First-principles data

| Compound | System | Method | Remark | Energy of the heaped or upright form less the flat-lying form [eV] |
|---|---|---|---|---|
| a 4-atom Pd cluster on bare TiN(100) | unreacted with the surface | RPBE | the same calculation in r2SCAN+rVV10 missed its lab check | -0.38 |